| formula | case | functional | remark | result |
|---|---|---|---|---|
| amorphous Ga2O3 | Ga atom (bonded to 4 O; 3.50 Å from the defect) at an O vacancy with one H 3.0 Å away (charge -1; as H on metal; the missing O was bonded to 3 Ga; the metals nearest to the vacant site are Ga at 1.0 Å, Ga at 1.8 Å, Ga at 2.5 Å, Ga at 3.0 Å and Ga at 3.2 Å) | HSE06 on r2SCAN geometries | such values missed their lab check; a learned potential made the glass; metals trap two of the electrons; includes a lasting rearrangement of the glass; the sign means little, as η is near 1 | NQCC C_Q for Ga-71 -13.1 MHz |
| amorphous oxide of Ga and Zn in the atomic ratio 2:1 | Ga atom (neighbours O at 1.78, 1.80 and 1.80 Å; nearest metal Zn at 2.99 Å; 2.55 Å from the defect) at an O vacancy (charge +2; the missing O was bonded to 3 Ga and 1 Zn; nearest metals Ga at 2.4 Å, Ga at 2.4 Å, Ga at 2.5 Å, Zn at 2.7 Å and Zn at 3.0 Å) | HSE06 on r2SCAN geometries | such values missed their lab check; a learned potential made the glass; includes a lasting rearrangement of the glass | NQCC C_Q for Ga-71 59.5 MHz; EFG tensor asymmetry 0.40 |
| amorphous oxide of In and Ga in the atomic ratio 1:2 | Ga atom (bonded to 4 O; 3.30 Å from the defect) at interstitial H (charge -1; as H on metal; nearest metals Ga at 1.6 Å, In at 1.9 Å, Ga at 2.9 Å, Ga at 3.3 Å and In at 3.6 Å) | r²SCAN | such values missed their lab check; a learned potential made the glass; usually not the lowest form at this charge | NQCC C_Q for Ga-71 -22.0 MHz; EFG tensor asymmetry 0.85 |
| amorphous indium gallium zinc oxide with an atomic ratio of In:Ga:Zn = 1:4:1 | Ga atom (bonded to 4 O; 4.00 Å from the defect) at an O vacancy holding one H (charge -1; as H on metal; the missing O was bonded to 3 Ga and 1 Zn; nearest metals Ga at 1.5 Å, Ga at 1.8 Å, Zn at 2.2 Å, Ga at 2.4 Å and Zn at 3.4 Å) | LAK on r2SCAN geometries | such values missed their lab check; a learned potential made the glass; it may ionize in a larger cell; metals trap two of the electrons, and in HSE06 such forms are almost never as stable as charge +1 | NQCC C_Q for Ga-71 18.7 MHz |
| amorphous indium gallium zinc oxide with an atomic ratio of In:Ga:Zn = 1:3:6 | Ga atom (bonded to 4 O; 3.57 Å from the defect) at an O vacancy holding one H (charge +1; as H on metal; the missing O was bonded to 2 Ga and 1 Zn; nearest metals Ga at 1.8 Å, Ga at 1.8 Å, Zn at 2.6 Å, Zn at 3.2 Å and Ga at 3.4 Å) | r²SCAN | such values missed their lab check; a learned potential made the glass | NQCC C_Q for Ga-71 18.2 MHz; EFG tensor asymmetry 0.53 |
| amorphous In-Ga oxide (In:Ga = 1:5) | Ga atom (bonded to 4 O; 2.39 Å from the defect) at interstitial H (charge +1; as a hydroxyl; nearest metals Ga at 2.4 Å, Ga at 2.6 Å, Ga at 2.9 Å, Ga at 2.9 Å and In at 3.1 Å) | HSE06 on r2SCAN geometries | such values missed their lab check; a learned potential made the glass; includes a lasting rearrangement of the glass | NQCC C_Q for Ga-71 -16.4 MHz |
| amorphous oxide of In and Ga in the atomic ratio 1:1 | Ga atom (bonded to 4 O; 3.70 Å from the defect) at an O vacancy holding one H (charge +1; as H on metal; the missing O was bonded to 3 Ga; nearest metals Ga at 1.7 Å, Ga at 2.0 Å, Ga at 2.3 Å, Ga at 3.3 Å and In at 3.5 Å) | HSE06 on r2SCAN geometries | such values missed their lab check; a learned potential made the glass | NQCC C_Q for Ga-71 16.9 MHz |
| amorphous indium gallium zinc oxide with an atomic ratio of In:Ga:Zn = 2:1:3 | Ga atom (bonded to 5 O; 2.91 Å from the defect) at an O vacancy (charge 0; the missing O was bonded to 2 In and 1 Zn; nearest metals Zn at 1.3 Å, In at 2.1 Å, In at 2.2 Å, Ga at 2.9 Å and Ga at 3.0 Å) | LAK on r2SCAN geometries | such values missed their lab check; a learned potential made the glass | NQCC C_Q for Ga-71 9.5 MHz |